First-principles data

At the PBEsol on HSE06 geometries level, hafnium-site osmium in monoclinic HfO₂ (spin-1/2 center with charge +3 and roughly C1 symmetry) shows a combined contribution of all hafnium atoms to the net spin magnetisation of 0.02 electrons, a combined contribution of all oxygen atoms to the net spin magnetisation of 0.42 electrons and a combined contribution of all osmium atoms to the net spin magnetisation of 0.56 electrons.